When CsCuCl3 [P6122] is calculated with r²SCAN, the E_f is -1.41 eV atom⁻¹.

When RbNaPb2Se3 [P-1] is calculated with r²SCAN, the mass density is 5.27 g/cc, the ΔE vs. competing phases is 17 meV per atom and the cohesive energy of the solid is 3.08 eV atom⁻¹.

We ran HSE on ZnGeF6 [R-3] and found that its theoretical minimum direct band gap is 7.22 eV, its mass density is 4.14 g/cc and its ΔE vs. competing phases is -78 meV per atom.

When NaBS2O8 [P222] is calculated with HSE, the theoretical energy band gap is 7.96 eV.

When plutonium(III) oxysulfide (Pu2O2S) [P-3m1] is calculated with r²SCAN, the mass density is 10.17 g/cc and the cohesive energy of the solid is 6.14 eV atom⁻¹. In experiments on it, the density is 9.95 g/cm³ (X-ray).

When VRuNa2O6 [Fm-3m] is calculated with r²SCAN, the E_f is -1.86 eV atom⁻¹.

When Ni4ScLa [F-43m] is calculated with r²SCAN, the average volume per atom is 14.9 Å3/atom.

We ran HSE on LiBiSe2 [R-3m] and found that its theoretical energy band gap is 1.54 eV.